Simulation summary

Calculations on V_O-V_O in HfO₂ (hafnium oxide) (Pca2₁, no. 29) (charge +1, spin 1/2, on the O site with 3 Hf at a mean 2.10 Å and the O site with 4 Hf at a mean 2.18 Å, about C1 symmetry, nucleus: Hf with 5 O at 2.01 to 2.20 Å, 3.92 Å from the atom with the most spin) with PBEsol on HSE06 geometries (remark: the electron may be partly the host's own) yield a net spin on the atom (in its Voronoi cell) of 0.165 electrons.

With DFT-HSE06, we obtain for Fe_Si in α-quartz silica (P3₂21, no. 154) (charge 0, spin 2, about C2 symmetry, nucleus: Fe with 4 O at 1.74 to 1.76 Å, part of the defect and with the most spin) a net spin on the atom (in its Voronoi cell) of 3.460 electrons, a net s spin on the atom (in its PAW sphere) of 0.014 electrons, a net p spin on the atom (in its PAW sphere) of 0.063 electrons and a net d spin on the atom (in its PAW sphere) of 3.340 electrons.

Calculations on Y_Si in 4H-silicon carbide (4H polytype, charge 0, spin 1/2, on the quasi-cubic site of Si, about Cs symmetry, nucleus: Si with 4 C at 1.86 to 1.91 Å, 1.88 Å from the atom with the most spin, mean of 3 alike) with DD-PBE0 on HSE06 geometries yield a net spin on the atom (in its Voronoi cell) of 0.002 electrons.

With PBEsol on HSE06 geometries, we obtain for Mn_Si in diamond cubic silicon (charge -2, spin 5/2, about Td symmetry, nucleus: Mn with 4 Si at 2.43 to 2.44 Å, part of the defect and with the most spin) a net spin on the atom (in its Voronoi cell) of 3.789 electrons.

With r²SCAN on HSE06 geometries, we obtain for B on Si's site next to a vacancy of N in Si2N2O (Cmc21) (charge -1, spin 1/2, about C1 symmetry, nucleus: Si with 1 O at 1.65 Å, 2 N at 1.74 to 1.77 Å and 1 Si at 2.48 Å, 3.43 Å from the atom with the most spin) (remark: this charge is never the stable one) a net spin on the atom (in its Voronoi cell) of 0.165 electrons.

With r²SCAN on HSE06 geometries, we obtain for Auᵢ in β-silicon nitride (charge 0, spin 1/2, about C3h symmetry, nucleus: Si with 4 N at 1.73 to 1.77 Å, 2.7 Å from the atom with the most spin, mean of 3 alike) a net spin on the atom (in its Voronoi cell) of 0.012 electrons.

Calculations on V_In in InGaZnO₄ (IGZO) (P2/m, no. 10) (Ga and Zn ordered in rows, charge -2, spin 1/2, on the In site with 6 O at a mean 2.19 Å, about Cs symmetry, nucleus: In with 6 O at 2.13 to 2.23 Å, 5.07 Å from the atom with the most spin, mean of 2 alike) with r²SCAN on HSE06 geometries yield a net spin on the atom (in its Voronoi cell) of 0.000 electrons.